Within PBE0-D3(BJ)/SMD//B3LYP-D4 with no outer waters, the aqueous conversion of [Bi(NH3)4(H2O)4]³⁺ (distorted dodecahedral, singlet) to [Bi(NH3)4]³⁺ (seesaw, singlet) (reaction balanced with liquid water) (remark: not checked against measurements) is found to have a ΔG⦵ at 25 °C of 4.2 kJ mol⁻¹.